{"formula": "Th4Ge3Bi", "sg": "No. 166", "case": "(01-15) face", "xc": "r2SCAN+rVV10", "surface energy [J/m²]": 1.33}
{"formula": "sodium bismuth oxide NaBi3O8", "sg": "No. 65", "case": "(1 3 0) face", "xc": "r2SCAN+rVV10", "surface energy [J/m²]": 0.90}
{"formula": "copper oxide Cu2O", "sg": "No. 39", "case": "(1 0 0) face", "xc": "r2SCAN+U", "surface energy [J/m²]": 1.01}
{"formula": "K2BaHfW2O9", "sg": "No. 156", "case": "(01-12) face", "xc": "r²SCAN", "surface energy [J/m²]": 1.12}
{"formula": "Li2ZnSiS4", "sg": "No. 7", "case": "(0 1 0) face", "xc": "r²SCAN", "surface energy [J/m²]": 0.37}
{"formula": "zirconium nitride Zr2N", "sg": "No. 141", "case": "(1 0 5) face", "xc": "r2SCAN+rVV10", "surface energy [J/m²]": 2.49}
{"formula": "zinc chromium nitride Zn3CrN4", "sg": "No. 31", "case": "(1 2 0) face, nonmagnetic calculation", "xc": "r²SCAN", "surface energy [J/m²]": 1.13}
{"formula": "FeAl", "sg": "R-3m", "case": "(11-20) surface", "xc": "r²SCAN", "surface energy [J/m²]": 1.79}
{"formula": "sodium lithium rhodium oxide NaLi3Rh2O6", "sg": "No. 12", "case": "(0 2 1) face", "xc": "r²SCAN", "surface energy [J/m²]": 1.09}
{"formula": "SO3", "sg": "No. 122", "case": "(1 1 0) face", "xc": "r²SCAN", "surface energy [J/m²]": 0.02}
{"formula": "thorium zirconium oxide ThZrO4", "sg": "No. 13", "case": "(0 1 0) face", "xc": "r²SCAN", "surface energy [J/m²]": 1.14}
{"formula": "Sb2SiO5", "sg": "No. 4", "case": "(0 1 0) face", "xc": "r²SCAN", "remark": "perhaps lowered by a distortion", "surface energy [J/m²]": 0.14}
{"formula": "ordered CdTe0.75Se0.25", "sg": "No. 186", "case": "(21-30) face", "xc": "r²SCAN", "surface energy [J/m²]": 0.25}
{"formula": "AgIn23Sb8S48", "sg": "No. 6", "case": "(1 0 0) face", "xc": "r²SCAN", "remark": "perhaps lowered by a distortion", "surface energy [J/m²]": 0.33}
{"formula": "SrY2Te4", "sg": "I-42d", "case": "(211) surface", "xc": "r2SCAN+rVV10", "remark": "perhaps lowered by a distortion", "surface energy [J/m²]": 0.57}
{"formula": "Na23Sb7S31", "sg": "No. 5", "case": "(1 0 0) face", "xc": "r²SCAN", "surface energy [J/m²]": 0.26}
{"formula": "chalcopyrite AgAlTe2", "case": "(1 0 2) face", "xc": "r2SCAN+rVV10", "surface energy [J/m²]": 0.48}
{"formula": "Sc3Ta3Os8Sn2", "sg": "Pm-3m", "case": "(111) surface", "xc": "r2SCAN+rVV10", "surface energy [J/m²]": 3.14}
{"formula": "Ta2Co2GeSi", "sg": "I-42d", "case": "(112) surface, no spin", "xc": "r²SCAN", "remark": "may be polar", "surface energy [J/m²]": 2.65}
{"formula": "HfMo7 intermetallic", "sg": "No. 12", "case": "(0 2 1) face", "xc": "r²SCAN", "surface energy [J/m²]": 3.00}
{"formula": "Fe3Co5", "sg": "Cmmm", "case": "(111) surface", "xc": "r²SCAN", "surface energy [J/m²]": 2.77}
{"formula": "copper gold silicide Cu11Au7Si2", "sg": "No. 5", "case": "(1 1 -1) face", "xc": "r²SCAN", "surface energy [J/m²]": 1.25}
{"formula": "K4Bi3SbO12", "sg": "No. 146", "case": "(21-31) face", "xc": "r²SCAN", "remark": "may be polar", "surface energy [J/m²]": 0.76}
{"formula": "nickel boride Ni17B8", "sg": "No. 225", "case": "(1 1 1) face, nonmagnetic calculation", "xc": "r²SCAN", "surface energy [J/m²]": 1.94}
{"formula": "cesium palladium arsenide CsPd2As2", "sg": "No. 12", "case": "(0 0 1) face", "xc": "GGA-PBEsol", "surface energy [J/m²]": 0.28}
{"formula": "potassium molybdenum telluride K2MoTe2", "sg": "No. 64", "case": "(1 1 0) face", "xc": "r²SCAN", "remark": "perhaps lowered by a distortion", "surface energy [J/m²]": 0.20}
{"formula": "barium silver gallium oxide Ba2AgGaO4", "sg": "No. 123", "case": "(1 1 0) face", "xc": "r²SCAN", "surface energy [J/m²]": 0.80}
{"formula": "BaSrSb", "sg": "I4/mmm", "case": "(101) surface", "xc": "r2SCAN+rVV10", "surface energy [J/m²]": 0.62}
{"formula": "chromium titanium nitride CrTi2N3", "sg": "No. 129", "case": "(1 1 0) face", "xc": "r²SCAN", "surface energy [J/m²]": 1.43}
{"formula": "Sr2LuNbO6 double perovskite", "case": "(0 0 1) face", "xc": "r²SCAN", "surface energy [J/m²]": 1.21}
{"formula": "sodium cobalt oxide Na2Co5O10", "sg": "No. 2", "case": "(0 0 1) face", "xc": "r2SCAN+U+rVV10", "surface energy [J/m²]": 0.65}
{"formula": "Re17OsGeAs41", "sg": "Cm", "case": "(100) surface", "xc": "r2SCAN+rVV10", "surface energy [J/m²]": 1.10}